First-principles data

Q: What does a mean-field microkinetic model on rev-vdW-DF2 (worse than guessing on published processes) give for thermal ALD of CoAl on Al/Co-terminated CoAl(110) from Co(acac)3, then Al(N(CH3)2)3, then H2 (doses: 10 Pa for 2 s then 100 Pa for 10 s then 100 Pa for 10 s, with 5 s purges, acac: acetylacetonate) (remark: this model missed its lab check; the model has no sink for the precursor's carbon, so any that stays limits growth; the cycles deposit an excess of the co-reactant's metal, with solid Al2O3 favoured)?
A: The net Al growth per cycle (300 °C) is 3.2 atoms/nm² and the net Co growth per cycle (300 °C) is 0.11 atoms/nm².

Q: What does a mean-field microkinetic model on optB88-vdW//rev-vdW-DF2 (worse than guessing on published processes) give for thermal ALD of TiAl on Al-terminated γ-TiAl(110) from TiF4, then Al(CH3CH(CH2)CH3)3 (doses: 10 Pa for 2 s then 100 Pa for 10 s, with 5 s purges) (remark: this model missed its lab check; saturation is unsure, as dense layers rebuild the surface; self-limited growth, off the film's composition, with solid C favoured; the amount may depend on the film's assumed reach; the outcome rests on a by-product's vapour pressure, which is very unsure)?
A: The net Al growth per cycle (400 °C) is 17 atoms/nm² and the net Ti growth per cycle (400 °C) is 4.6 atoms/nm².